Computed values

Bi2 K1 Li1 O6 [R3]
functional: the learned potential PET-MAD, at its own relaxed structure and not DFT's
volume in a learned potential, at its own relaxed structure: 17.07 Å³ per atom
formation energy in a learned potential, at its own relaxed structures: -1.297 eV per atom
energy above rivals in a learned potential, at its own relaxed structures: 22 meV per atom

Cs3 Li3 O9 Y4 [P3m1]
functional: the learned potential PET-MAD, at its own relaxed structure and not DFT's
volume in a learned potential, at its own relaxed structure: 15.93 Å³ per atom
formation energy in a learned potential, at its own relaxed structures: -2.757 eV per atom
energy above rivals in a learned potential, at its own relaxed structures: 66 meV per atom

Ba1 Hg1 I1 [R-3m]
functional: the learned potential PET-MAD, at its own relaxed structure and not DFT's
volume in a learned potential, at its own relaxed structure: 41.63 Å³ per atom
formation energy in a learned potential, at its own relaxed structures: -1.274 eV per atom
energy above rivals in a learned potential, at its own relaxed structures: 73 meV per atom

Na1 O6 Sb1 Sc2 [Cmcm]
functional: the learned potential PET-MAD, at its own relaxed structure and not DFT's
volume in a learned potential, at its own relaxed structure: 14.74 Å³ per atom
formation energy in a learned potential, at its own relaxed structures: -2.698 eV per atom
energy above rivals in a learned potential, at its own relaxed structures: 130 meV per atom

As5 Cu5 Sc2 [I4/mmm]
functional: the learned potential PET-MAD, at its own relaxed structure and not DFT's
volume in a learned potential, at its own relaxed structure: 15.52 Å³ per atom
formation energy in a learned potential, at its own relaxed structures: -0.500 eV per atom
energy above rivals in a learned potential, at its own relaxed structures: 33 meV per atom